First-principles data

crystal	system	method	remark	harmonic vibrational frequency (intensity-weighted average) [cm⁻¹]
H/Si(100)-(2×1) at 1 ML coverage (one H on each dimerized Si)	band of the C-H stretch of CH bonded to two C and Ru (5 modes per cell) at the reacting site after the step Si-H* + RuCp2 → Si-Ru(C5H5)* + CpH, simulation cell of 1.2 nm²	rev-vdW-DF2	the product may have lower forms	3144